Computed values

According to r2SCAN+U, FeSrP$_2$O$_7$ (P2$_1$/c) has a P a-axis RMS displacement at 298 K of 0.073 Å, a u$_{rms}$(P) along b at 298 K of 0.073 Å, an rms thermal displacement of P atoms parallel to c at 298 K of 0.076 Å, an O a-axis RMS displacement at 298 K of 0.097 Å, a u$_{rms}$(O) along b at 298 K of 0.096 Å and an rms thermal displacement of O atoms parallel to c at 298 K of 0.101 Å.
According to r2SCAN+rVV10, CeNaSe$_2$ (R-3m) has an rms thermal displacement of Na atoms parallel to c at 298 K of 0.132 Å, a root-mean-square displacement of sodium perpendicular to the c axis at 298 K of 0.147 Å, an rms thermal displacement of Ce atoms parallel to c at 298 K of 0.108 Å, a root-mean-square displacement of cerium perpendicular to the c axis at 298 K of 0.083 Å, an rms thermal displacement of Se atoms parallel to c at 298 K of 0.102 Å and a root-mean-square displacement of selenium perpendicular to the c axis at 298 K of 0.095 Å.
At the DFT (r2SCAN) level, CsCaCO$_3$F (P-62m) shows an rms thermal displacement of Cs atoms parallel to c at 298 K of 0.102 Å, a root-mean-square displacement of cesium perpendicular to the c axis at 298 K of 0.115 Å, an rms thermal displacement of Ca atoms parallel to c at 298 K of 0.089 Å, a root-mean-square displacement of calcium perpendicular to the c axis at 298 K of 0.090 Å, an rms thermal displacement of C atoms parallel to c at 298 K of 0.104 Å and a root-mean-square displacement of carbon perpendicular to the c axis at 298 K of 0.087 Å.
According to r2SCAN+rVV10, NaBaBi (P-62m) has an rms thermal displacement of Na atoms parallel to c at 298 K of 0.144 Å, a root-mean-square displacement of sodium perpendicular to the c axis at 298 K of 0.151 Å, an rms thermal displacement of Ba atoms parallel to c at 298 K of 0.116 Å, a root-mean-square displacement of barium perpendicular to the c axis at 298 K of 0.122 Å, an rms thermal displacement of Bi atoms parallel to c at 298 K of 0.106 Å and a root-mean-square displacement of bismuth perpendicular to the c axis at 298 K of 0.117 Å.
According to r2SCAN+U, CrMnO$_3$ (P-1) has an O a-axis RMS displacement at 298 K of 0.067 Å, a u$_{rms}$(O) along b at 298 K of 0.065 Å and an rms thermal displacement of O atoms parallel to c at 298 K of 0.067 Å.
According to r2SCAN+rVV10, RbBa4Sb3O (I4/mcm) has an rms thermal displacement of O atoms parallel to c at 298 K of 0.110 Å and a root-mean-square displacement of oxygen perpendicular to the c axis at 298 K of 0.127 Å.
At the r2SCAN+rVV10 level, yellow thallium monoiodide shows a Tl a-axis RMS displacement at 298 K of 0.189 Å, a u$_{rms}$(Tl) along b at 298 K of 0.190 Å, an rms thermal displacement of Tl atoms parallel to c at 298 K of 0.176 Å, an I a-axis RMS displacement at 298 K of 0.151 Å, a u$_{rms}$(I) along b at 298 K of 0.164 Å and an rms thermal displacement of I atoms parallel to c at 298 K of 0.152 Å.
According to r2SCAN+U, double perovskite UCoSr$_2$O$_6$ has a Sr a-axis RMS displacement at 298 K of 0.087 Å, a u$_{rms}$(Sr) along b at 298 K of 0.091 Å, an rms thermal displacement of Sr atoms parallel to c at 298 K of 0.088 Å, a Co a-axis RMS displacement at 298 K of 0.072 Å, a u$_{rms}$(Co) along b at 298 K of 0.073 Å and an rms thermal displacement of Co atoms parallel to c at 298 K of 0.070 Å.